DFT results

| Formula | Symmetry | System | Method | Result |
|---|---|---|---|---|
| Pb₅Se₄Te | C2/m, no. 12 | uniaxial [001] strain of +1.5%, laterally clamped | GFN1-xTB (tight binding) | energy relative to the unstrained cell 2.251 meV/atom; uniaxial stress, positive in tension 1.780 GPa |
| HfSSe | P3m1, no. 156 | -2.4% equibiaxial strain in (0001), other strain components zero | r2SCAN+D3(BJ) | energy relative to the unstrained cell 14.90 meV/atom; mean in-plane stress, positive in tension -4.394 GPa |
| beta-beryllium oxide | - | (110) in-plane biaxial strain of +1% | Tersoff (force field) | energy relative to the unstrained cell 2.135 meV/atom; mean in-plane stress, positive in tension 3.931 GPa |
| wurtzite cadmium telluride | P6₃mc, no. 186 | +0.5% uniaxial deformation along [0001] | DFT (PBEsol) | energy relative to the unstrained cell 0.106 meV/atom; uniaxial stress, positive in tension 0.283 GPa |
| TiS | P63/mmc | +4.5% shear strain between [11-20] and [1-100] | PET-OMat-S (machine-learned potential) | energy relative to the unstrained cell 7.308 meV/atom; shear stress 3.539 GPa |
| MgSiO3 post-perovskite | Cmcm | +2% uniaxial strain along [010], other dimensions held | PET-OMat-S+D3(BJ) (machine-learned potential) | energy relative to the unstrained cell 4.187 meV/atom; uniaxial stress, positive in tension 8.034 GPa |
| B1 magnesium selenide | - | uniaxial [001] strain of +3.6%, laterally clamped | DFT-LDA | energy relative to the unstrained cell 9.302 meV/atom; uniaxial stress, positive in tension 3.950 GPa |
| In₄Sb₃Bi | P4̄3m, no. 215 | +4.5% equibiaxial strain in (001), other strain components zero | DFT (r2SCAN) | energy relative to the unstrained cell 37.24 meV/atom; mean in-plane stress, positive in tension 3.341 GPa |
| Mg₂STe | R3m, no. 160 | under +1.5% shear between [11̄00] and [0001] | r2SCAN+SOC | energy relative to the unstrained cell 0.253 meV/atom; shear stress 0.195 GPa |
| Cu7Ge | Fm-3m | +0.75% shear strain between [110] and [001] | GFN1-xTB (tight binding) | energy relative to the unstrained cell 0.072 meV/atom; shear stress 0.188 GPa |
| GeSi₃ | P6̄m2, no. 187 | (0001) in-plane biaxial strain of -2% | DFT-LDA | energy relative to the unstrained cell 11.75 meV/atom; mean in-plane stress, positive in tension -4.762 GPa |
| fct iron platinum | - | uniaxial [100] strain of +3%, laterally clamped | PET-OMat-S (machine-learned potential) | energy relative to the unstrained cell 12.05 meV/atom; uniaxial stress, positive in tension 8.830 GPa |